{"compound": "Nb2GaC MAX phase", "space_group": "P6_3/mmc", "system": "uniaxially strained by +0.5% along [0001]", "method": "PET-OMAD-S (machine-learned potential)", "mean atomic volume [Å3/atom]": 14.2}
{"compound": "NbRuFeIn", "space_group": "F-43m", "method": "AM05", "mean atomic volume [Å3/atom]": 14.8}